Calculated properties

ordered Zr0.5Ti0.5O2 [C2/m], (100) surface plane, 15.2 Å slab | PBEsol | surface formation energy: 1.18 J/m^2
HfVO4 [P21] | PBEsol | net spin moment: 0.17 Bohr magnetons per atom
ordered Mg3Sb0.5As1.5 [R-3m] | PET-OMat-S (machine-learned potential) | Voigt–Reuss–Hill shear modulus: 27.04 GPa | isotropic Young's modulus in the Voigt–Reuss–Hill (VRH) scheme: 67.56 GPa | maximum zone-centre phonon frequency ω_max of the modelled cell: 326.8 cm-1 | VRH Poisson's ratio: 0.249 | longitudinal acoustic velocity (polycrystalline average): 5.000 km s⁻¹ | transverse wave speed c_T in a polycrystalline solid: 2.890 km s⁻¹
ordered Zr0.25Ti0.75O2 [Cm], neutral O self-interstitial (O_i), 48-site supercell | PBE | maximum host-atom displacement Δr_max: 0.718 Å
2H-WTe2, ultrathin sheet, 4L | LDA | calculated direct band gap: 1.019 eV
ordered WS0.5Se1.5 [P21/m] | PBE+D3(BJ) | avg. interlayer spacing: 6.341 Å
SnGe [Pmma] | RPBE (remark: doubtful) | density of states within about 0.2 eV of the Fermi energy: 0.099 states/eV per atom
ZnP2O6 [C2/c], (001) surface, 7.1 Å film | PW91 | ionization potential (IP): 6.63 eV
BaSi2 [P6/mmm], (11-20) surface plane, 4.1 Å slab | LDA | mean NN distance: 2.664 Å | film thickness measured between the outermost atomic centers: 2.443 Å | smallest interatomic separation: 2.270 Å
BaSeS3 [P21/m], (001) surface plane, 13.6 Å slab | LAK (remark: doubtful: it includes the strain energy of another functional's geometry) | surface formation energy: 0.19 J/m^2
TaNbC2 [P-6m2], (11-20) surface, 4.5 Å film | PBEsol | density of states within about 0.2 eV of the Fermi energy: 0.609 states/eV per atom
thortveitite-type Mg2As2O7, (110) surface plane, 15.5 Å slab | PBE+D3(BJ) (remark: doubtful: the cells may differ in a second way, such as a distortion that only some of them made, so their differences needn't come from the stated change) | calculated band gap: 2.94 eV
Mo4Ag [Fmmm], (010) surface plane, 4.4 Å slab | LDA | electron work function: 4.90 eV
TaTi3Si4 [Pmmm], neutral vacancy on the Ti sublattice (V_Ti) (site 3 of 3), 32-atom supercell, elemental reference states | PBE (remark: doubtful: it includes the strain energy of another functional's geometry) | formation energy E_f: 1.54 eV
Li4CaMgSi2 [R3m] | PBE+D3(BJ) | density of states within about 0.4 eV of the Fermi energy: 0.184 states/eV per atom
GaAl2As2Sb [P3m1] | HSE06 | calculated direct band gap: 0.692 eV